First-principles data

According to r2SCAN+rVV10, the reaction O-H* + InMe3 → O-InMe2* + CH4 (InMe3 = trimethylindium) at a full inhibitor layer of (dimethylamino)trimethylsilane (bound by SiMe3(NMe2) + H* → SiC3H9* + C2H7N; 2.7 per nm²), less one molecule per cell, on amorphous Al₂O₃ with 7.2×10¹⁴ OH/cm² (1.11 nm² cell) (remark: not checked against measurements; one patch of a glass that a learned potential made; the slab has a lower form) has a saddle-point energy relative to the isolated reactants of -0.51 eV, an activation barrier relative to the adsorbed state of 0.81 eV, a transition-state energy difference between the inhibited and uninhibited surfaces (inhibited − uninhibited, each at its best site) of 0.43 eV, a ΔE_rxn (separated reactants → adsorbed products) of -2.41 eV and a ΔE_rxn (separated reactants → separated products) of -2.11 eV.

According to transition-state theory on rev-vdW-DF2//r2SCAN+rVV10, the reaction O-H* + MoO2Cl2 → O-MoO2Cl* + HCl at a full inhibitor layer of 3-hexyne (bound by hexyne + H* → C6H11*; 2.7 per nm²) on amorphous WO3 with 4.1 OH per nm² (a model of tungsten's native oxide) (1.46 nm² cell, gas at 10 Pa) (remark: not checked against measurements; from a constrained structure, not a true saddle; one patch of a glass that a learned potential made; with estimated vibrations) has a log10 of the site-normalized net reaction rate in s⁻¹ at 250 °C, with competing channels neglected of -13.4, a log10 of the site-normalized net reaction rate in s⁻¹ at 400 °C, with competing channels neglected of -10.6 and a log10 of the site-normalized net reaction rate in s⁻¹ at 550 °C, with competing channels neglected of -8.7.

According to optB88-vdW//r2SCAN+rVV10, the reaction N-H* + Ru(PhEt)(Et-chd) → N-Ru(Et-chd)(PhEt·H)* (Ru(PhEt)(Et-chd) = (1-ethyl-1,4-cyclohexadiene)(ethylbenzene)ruthenium) on amorphous Si2N2O with 1.7 NH2, 3.4 OH and 3.4 NH per nm² (1.18 nm² cell) (remark: not checked against measurements; its edge-sharing tetrahedra may be unusually reactive; one patch of a glass that a learned potential made; the slab has a lower form) has a ΔE_rxn (separated reactants → adsorbed products) of 0.05 eV.

According to r2SCAN+rVV10, the reaction C2H5S2* → C2H5S* + S* at a full inhibitor layer of 1,2-ethanedithiol (bound by ethanedithiol → C2H5S2* + ½ H2; 6.1 per nm²) on bare copper(111) (1.48 nm² cell) (remark: a surface atom is also pulled from its site) has a transition-state Bader charge of the reacting Cu atom of 0.47 e, a transition-state Bader charge of the reacting C atom of -0.13 e and a transition-state Bader charge of the reacting S atom of -0.58 e.

According to transition-state theory on r2SCAN+rVV10, the reaction RuCpEt(CO)2 → Ru(C5H5)Et(CO)* + CO (RuCpEt(CO)2 = dicarbonyl(cyclopentadienyl)(ethyl)ruthenium) at a full inhibitor layer of bis(dimethylamino)dimethylsilane (bound by SiMe2(NMe2)2 + H* → SiC4H12N* + C2H7N; 2.1 per nm²) on amorphous SiO₂ with 4.1×10¹⁴ OH/cm² (1.45 nm² cell, gas at 10 Pa) (remark: not checked against measurements; from a constrained structure, not a true saddle; one patch of a glass that a learned potential made; the slab has a lower form; with estimated vibrations) has a log10 of the pre-exponential factor for the reaction from the adsorbed state in s⁻¹ at 250 °C of 13.1 and a log k (base 10, k in s⁻¹) for the surface reaction from the adsorbed state at 250 °C of -13.7.

According to transition-state theory on optB88-vdW//r2SCAN+rVV10, Mo(CO)6 adsorbed on a full inhibitor layer of acetylacetone (enol) (bound by Hacac → C5H7O2* + ½ H2; 3.4 per nm²) on clean TiN(100) surface (1.78 nm² cell) (remark: not checked against measurements; its electronic state is in doubt; with estimated vibrations) has a log10 of the molecular desorption rate constant in s⁻¹ at 150 °C of 11.8 and a log10 of the molecular desorption rate constant in s⁻¹ at 250 °C of 12.7.

At the transition-state theory on optB88-vdW//r2SCAN+rVV10 level, the reaction [C4H9S]* + MoO2Cl2 → Cl* + [C4H9S]MoO2Cl at a full inhibitor layer of butanethiol (bound by BuSH → C4H9S* + ½ H2; 6.1 per nm²), less one molecule per cell, on bare tungsten(110) (1.48 nm² cell, gas at 10 Pa) (remark: not checked against measurements; from a constrained structure, not a true saddle; the adsorbed precursor is ionized, so this holds only at about one per cell; the reference layer relaxed to a lower form; the top may be a constrained point on the way into the layer; with estimated vibrations) shows a log k (base 10, k in s⁻¹) for the surface reaction from the adsorbed state at 400 °C of 6.9.

According to transition-state theory on HSE06-D3(BJ)//r2SCAN+rVV10, the reaction Mo(cht)(CO)2* + H2 → MoH(CO)2(cht·H)* on β-Si3N4(0001) with 6.0 OH and 6.0 NH per nm², carrying the product of Mo(cht)(CO)3 → Mo(cht)(CO)2* + CO (1.50 nm² cell, gas at 10 Pa) (remark: not checked against measurements; an approximate top, which may be no true saddle; the precursor's own reaction is doubtful; the product can fall back, so it assumes a further step that takes 1 s; the slab has a lower form; with estimated vibrations) has a log10 of the site-normalized net reaction rate in s⁻¹ at 150 °C, with competing channels neglected of -21.7, a log10 of the site-normalized net reaction rate in s⁻¹ at 250 °C, with competing channels neglected of -19.7, a log10 of the site-normalized net reaction rate in s⁻¹ at 350 °C, with competing channels neglected of -18.3 and a log10 of the site-normalized net reaction rate in s⁻¹ at 450 °C, with competing channels neglected of -17.4.